Computed values

[PBEsol+DMFT] CuAl2-type iron digermanide, [001] axis strained uniaxially by -2.4%: largest long-lived d-shell local moment in the paramagnetic state = 0.939 μ_B, largest instantaneous d-electron local moment = 1.893 μ_B, mass enhancement factor = 2.703
[PBEsol+DMFT] Mg4CoNiO6 (space group C2/m): largest long-lived d-shell local moment in the paramagnetic state = 2.870 μ_B, largest instantaneous d-electron local moment = 2.891 μ_B